Simulation summary

Formula	Space group	Method	Maximum first-shell In–neighbour separation r_max [Å]
InAl₃As₃P	#38	DFT-HSE06	2.582